Q: What does DFT-r2SCAN give for Y2Ru3Ge5 (Ibam)?
A: The formation enthalpy is -0.7 eV atom⁻¹.

Task: estimate the DFT-r2SCAN result for Na5YbNbP4 (Cc).
Answer: formation energy relative to the convex hull 8 meV atom⁻¹, cohesive energy 3.27 eV atom⁻¹, ρ 3.21 g cm⁻³ and SOC-corrected formation energy -0.783 eV atom⁻¹

Task: estimate the r²SCAN+rVV10 result for Y3BBi (Cmmm).
Answer: calculated E_g^SOC 0.00 eV

Task: estimate the DFT-r2SCAN result for Sr2Rh3PdGa4 (P-4m2).
Answer: V_zz at the Sr nucleus -0.68 ×10²¹ V/m², asymmetry parameter η of the Sr EFG tensor 0.45, magnitude of C_Q(Sr) 5.00 MHz, position of the highest-frequency peak in the strontium NQR spectrum 0.820 MHz, V_zz at the Pd nucleus 9.61 ×10²¹ V/m² and asymmetry parameter η of the Pd EFG tensor 0.00

Task: estimate the DFT-r2SCAN result for CrFe2Pd9 (P4/mmm).
Answer: average Cr Bader charge 1.00 e, average Fe Bader charge 0.85 e and average Pd Bader charge -0.30 e

Q: What does DFT-r2SCAN give for MgAgIn (P-6m2)?
A: The interband contribution to ε_2 at 0.5 eV is 74, the interband contribution to ε_2 at 0.75 eV is 39, the interband contribution to ε_2 at 1 eV is 19, the interband contribution to ε_2 at 1.25 eV is 19, the interband contribution to ε_2 at 1.5 eV is 25 and the interband contribution to ε_2 at 2 eV is 31.

Task: estimate the DFT-r2SCAN result for Ca2Al3 (Fdd2).
Answer: unscreened Drude plasma frequency ħω_p 2.84 eV, lowest unscreened intraband plasma energy over electric-field directions 2.16 eV, first (lowest) plasmon energy 12.21 eV, localised surface plasmon Q factor (−ε_1/ε_2) for 633 nm light 0.54, fraction of incident sunlight absorbed by an opaque specimen 36 % and T_vis of a 10 nm film 27 %

Task: estimate the DFT-r2SCAN result for SrAu8Zn4 (I4/mmm).
Answer: N(E_F) 0.29 per eV per atom

Task: estimate the r²SCAN+rVV10 result for Ra3Zr2S7 (I4/mmm).
Answer: shortest Zr–S bond length 2.51 Å and shortest Ra–S bond length 3.20 Å

Q: What does DFT-HSE06 give for LiGaCr4O8 (F-43m)?
A: The calculated direct band gap is 4.41 eV.

Task: estimate the r²SCAN+rVV10 result for Sr2IrP (P2_1/m).
Answer: Drude plasma energy ħΩ_p 1.58 eV, Fermi velocity v_F (rms) 2.94 ×10⁵ m/s, electrical resistivity times electron MFP 63.9 ×10⁻¹⁶ Ω m², minimum plasma frequency 0.44 eV, largest principal value of ω_p 2.53 eV and figure of merit ρλ along the optimal transport axis 25.7 ×10⁻¹⁶ Ω m²

Q: What does r²SCAN+rVV10 give for Bi2CrSe4Cl (C2/m)?
A: The avg. spin mag. moment per Cr (own + induced) is 3 μB.

Q: What does DFT-HSE06 give for CuSi2P3 (Imm2)?
A: The calculated energy band gap is 0.3 eV.

Q: What does r²SCAN+U give for BaYCo2O5 (P1)?
A: The magnetic moment per atom is 0.1 μB per atom.

Q: What does DFT-r2SCAN give for Y5Si4 (P21/c)?
A: The Drude plasma energy ħΩ_p is 1.82 eV, the Fermi velocity v_F (rms) is 2.30 ×10⁵ m/s, the electrical resistivity times electron MFP is 36.8 ×10⁻¹⁶ Ω m², the minimum plasma frequency is 1.47 eV, the largest principal value of ω_p is 2.07 eV and the figure of merit ρλ along the optimal transport axis is 29.8 ×10⁻¹⁶ Ω m².

Task: estimate the DFT-r2SCAN result for Th2Rh6B (Fm-3m).
Answer: interband contribution to ε_2 at 0.5 eV 31, interband contribution to ε_2 at 0.75 eV 23, interband contribution to ε_2 at 1 eV 21, interband contribution to ε_2 at 1.25 eV 18, interband contribution to ε_2 at 1.5 eV 12 and interband contribution to ε_2 at 2 eV 16